First-principles data

formula, space group, functional, remark, magnetic moment [μB/atom]
Zr3S4, Cmmm, DFT-r2SCAN, -, 0.00
Ba5O4, "I4/m, #87", DFT-r2SCAN, -, 0.00
stannite Ag2ZnSiS4, -, DFT-r2SCAN, -, 0.00
CaMn4O8, "P2_1/c, #14", DFT-HSE06, -, 0.00
SrAu3In3, "Pmmn, #59", DFT-r2SCAN, -, 0.00
BaBiZnF7, "P2_1/c, #14", r²SCAN+rVV10, -, 0.00
Pr3In2Sn3, "Cmcm, #63", DFT-r2SCAN, 4f moments left out, 0.00
Al2SeO6, "Pnnm, #58", DFT-HSE06, -, 0.00